DFT results

The etch step CH2F2(g) → CH2F (on 1 As) + F (on 1 Ga) (CH2F2 breaking its C-F bond) on uncovered In<sub>0.5</sub>Ga<sub>0.5</sub>As (110) crystal face (A<sub>cell</sub> = 1.46 nm²) was studied in r²SCAN+rVV10 (remark: the alloy is an ordered stand-in; charges from the smooth valence density), where its overall Bader (AIM) charge on the atoms of gas-phase origin at the TS geometry equals -0.24 e and its summed Bader partial charge of the atoms supplied by the gas (after reaction, before product desorption) equals -0.93 e.
Within r²SCAN+rVV10, the etch step *AlBr2 + HBr(g) → *AlBr2-Br + H (on 1 Br) (HBr splitting its H-Br bond; once the site has reacted with 2 HBr) on pristine amorphous Al<sub>2</sub>O<sub>3</sub> (one Al whose initial neighbour distances are O 1.70, O 1.78, O 1.83, Br 2.29 Å, in a 1.11 nm² cell) (remark: one patch of a glass that a learned potential made; the path only exchanges a proton, and ends with the molecule whole; the reference surface relaxed to a lower form; the site starts with other ligands than the equation's; charges from the smooth valence density) is found to have an overall Bader (AIM) charge on the atoms of gas-phase origin at the TS geometry of -0.20 e.
The etch step (*O)3SiCl + Cl2(g) → (*O)2SiCl2 + *OCl (Cl2 breaking the Si-O back bond) on α-cristobalite SiO2(101) with 4.9 Cl per nm² (1.63 nm² cell) was studied in r²SCAN+rVV10 (remark: charges from the smooth valence density), where its overall Bader (AIM) charge on the atoms of gas-phase origin at the TS geometry equals -0.41 e and its summed Bader partial charge of the atoms supplied by the gas (after reaction, before product desorption) equals -0.53 e.
The reaction Ti(OiPr)4 → Ti(OiPr)3* + OiPr* (dissociative adsorption) on bare (-111) surface of monoclinic ZrO<sub>2</sub> (A<sub>cell</sub> = 1.33 nm²) was studied in r²SCAN+rVV10 (remark: charges from the smooth valence density), where its total Bader charge of the incoming gas-phase atoms with the products adsorbed equals -0.11 e.